DFT results

Calculations on an O atom (bonded to 2 Ga and 1 Zn; 3.70 Å from the defect) at an O vacancy holding one H (charge -1; as H on metal; the missing O was bonded to 2 In and 2 Zn; nearest metals In at 1.7 Å, Zn at 1.8 Å, In at 2.1 Å, Zn at 2.3 Å and Ga at 3.4 Å) in a-InGaZnO₄ at a low density of 5.24 g/cm³ with LAK on r2SCAN geometries (remark: such values missed their lab check; a learned potential made the glass; it may ionize in a larger cell; metals trap two of the electrons, and in HSE06 such forms are almost never as stable as charge +1) yield a ¹⁷O quadrupolar coupling constant C_Q of 4.09 MHz.
With LAK on r2SCAN geometries, we obtain for an In atom (bonded to 6 O at 2.13 to 2.29 Å) in am-In₂O₃ (pristine, quenched model 3) (remark: such values missed their lab check, which had only other elements; a learned potential made the glass) a ¹¹⁵In C_Q of 161 MHz.
Calculations on RuCl₂(CO)₂* dissociation into RuCl₂(CO)* and CO* on O-precovered Ru(0001) (9.8 O/nm²) (in-plane cell area 1.02 nm²) with optB88-vdW//rev-vdW-DF2 (remark: the same calculation in rev-vdW-DF2 missed its lab check on clean surfaces' barriers; the barrier may be too high, as the path starts above the reactants' lowest state) yield an energy barrier for the surface reaction from the adsorbed initial state of 1.01 eV and a change in apparent activation energy relative to the clean surface, both measured from the gas phase of 2.83 eV.
Calculations on the surface reaction Si₂H₆(ads) + Cl(ads) → SiH₃SiH₂(ads) + HCl(ads) on Ni/Si-terminated NiSi(111) with RPBE//rev-vdW-DF2 yield a reaction barrier referenced to the separately adsorbed reactants of 1.19 eV.
With transition-state theory on rev-vdW-DF2//r2SCAN+rVV10, we obtain for the reaction HfCp(NMe2)3 → Hf(C5H5)(NMe2)2* + NMe2* (HfCp(NMe2)3 = (cyclopentadienyl)tris(dimethylamido)hafnium) at a full inhibitor layer of butylamine (bound by BuNH2 → C4H10N* + ½ H2; 6.1 per nm²), less one molecule per cell, on clean (111) surface of copper (at a gas pressure of 10 Pa, in a 1.48 nm² simulation cell) (remark: not checked against measurements; a surface atom is drawn up, over an unknown barrier; from a constrained structure, not a true saddle; its electronic state is in doubt; the final products' energy is unknown; with estimated vibrations) a log10 of the net rate per site in s⁻¹ at 150 °C, for this reaction in the absence of competing ones of -53.6, a log10 of the net rate per site in s⁻¹ at 250 °C, for this reaction in the absence of competing ones of -44.4 and a log10 of the net rate per site in s⁻¹ at 350 °C, for this reaction in the absence of competing ones of -38.2.
With ωB97M-V//ωB97X-D3(BJ), we obtain for gaseous Ru(cod)(CO) (name: carbonyl(1,5-cyclooctadiene)ruthenium) (remark: not checked against measurements) a vertical ionization energy of 6.68 eV, a first adiabatic ionization energy of 6.09 eV, a vertical electron affinity of 0.47 eV, an adiabatic electron affinity of 0.82 eV and a vertical detachment energy (VDE) of the anion of 1.16 eV.
With r2SCAN+rVV10, we obtain for the etch step (*Si)2(*SiH)SnF + HF(g) → (*Si)(*SiH)SnF2 + *SiH (HF breaking the Sn-Si back bond; Sn in place of the reacting Si atom) on (2×1)-reconstructed Si(100) surface with each dimer atom capped by a single H (simulation cell of 1.18 nm²) a change in surface-normal dipole per cell at the TS vs. the pre-reaction surface (outward positive) of -0.11 e Å, a TS Hirshfeld charge (reacting Si atom) of -0.03 e, a TS Hirshfeld charge (reacting Sn atom) of 0.40 e, a TS Hirshfeld charge (reacting F atom) of -0.18 e, a TS Hirshfeld charge (reacting H atom) of 0.03 e and a dipole change Δμ per cell along the outward surface normal (adsorbed-product state minus starting surface) of -0.22 e Å.
Calculations on the formation of the PH₂⁺/Cl⁻ ion pair in electron collisions with free PH₂Cl molecules with r2SCAN-D4//ωB97X-D3(BJ) (remark: not checked against measurements) yield a thermochemical reaction threshold ΔE(0 K) of 9.84 eV.
With HSE06+rVV10 on r2SCAN+rVV10 geometries, we obtain for one Sb atom on free-standing monolayer 1T-HfSe2 with two Se vacancies, one in each face and as close as they can be (remark: the same calculation in r2SCAN+rVV10 missed its lab check; may not be converged; the empty opening is metastable) a binding energy at the most stable site, relative to the free atom (positive = bound) of 4.84 eV, an ETS − E_free atom for penetration through the sheet of -3.07 eV, a most favourable site energy, adatom on the perfect sheet taken as zero of -4.31 eV and a saddle-point energy for permeation through the sheet, relative to an adatom on the pristine sheet of -2.54 eV.
Calculations on tetrakis(dimethylamido)hafnium adsorbed on a full inhibitor layer of 3-hexyne (bound by hexyne → C6H9* + ½ H2; 3.4 per nm²), less one molecule per cell, on clean (110) surface of tungsten (at a gas pressure of 10 Pa, in a 1.48 nm² simulation cell) with transition-state theory on optB88-vdW//r2SCAN+rVV10 (remark: not checked against measurements; with estimated vibrations) yield a log10 θeq of the intact molecule at 250 °C, neglecting reactions of -5.9.
With RPBE//rev-vdW-DF2, we obtain for loss of a C atom from CCHCHCC* to the Al/Ir-terminated IrAl(110) surface, leaving CHCHCC* + C* (remark: the barrier may be too low, as DFT didn't follow the whole path) an energy barrier for the surface reaction from the adsorbed initial state of 1.80 eV.
Calculations on the gas-phase reaction SiH3(NEt2) → SiH(NEt2) + H2 with transition-state theory on ωB97M-V//PBE0-D3(BJ) (remark: not checked against measurements) yield a log10 k_uni (s⁻¹) in the high-pressure limit at 200 °C of -14.7, a log10 k_uni (s⁻¹) in the high-pressure limit at 300 °C of -9.8 and a log10 k_uni (s⁻¹) in the high-pressure limit at 400 °C of -6.3.
Calculations on gaseous SiFBrI⁻ (singlet, anion of: bromofluoroiodosilyl radical) with ωB97X-D3(BJ) yield a Si partial atomic charge (Hirshfeld) of -0.01 e, a F partial atomic charge (Hirshfeld) of -0.27 e, a Br partial atomic charge (Hirshfeld) of -0.34 e and an I partial atomic charge (Hirshfeld) of -0.39 e.
Calculations on the gas-phase reaction SeO₂Br₂⁻ → SeOBr₂ + O⁻ with ωB97M-V//ωB97X-D3(BJ) (remark: not checked against measurements) yield a dissociation energy (T = 0 K) of 4.52 eV.
With r2SCAN with half a core hole, we obtain for an O atom (neighbours Zn at 1.93 Å (which has 4 O), Zn at 2.01 Å (4 O), In at 2.17 Å (6 O), In at 2.24 Å (6 O)) in a-InGaZnO (In:Ga:Zn = 4:2:3) (no defects, quench #1, broadening = 1 eV, energy calibrated to expt. ZnO peak) (remark: not checked against measurements; a learned potential made the glass) a cross section at the 1st of 2 maxima in the O K-edge NEXAFS spectrum of 0.92 Mb and a peak absorption cross section at the oxygen K edge (2nd peak out of 2) of 1.24 Mb.
Calculations on a Si atom (bonded to 4 O at 1.60 to 1.64 Å; 4.7 Å into the amorphous SiO2 from the interface at the C face (000-1) of 4H-SiC) in a stack of SiO₂ on the basal planes of 4H-SiC with HSE06 ΔSCF (remark: atoms' shifts narrowly missed their lab check; one small model of the interface; the frozen core made Si's shifts 12% too large in test molecules; includes this model's interface dipole) yield a Si 2p binding energy shift relative to the average inside the 4H-SiC of 2.50 eV.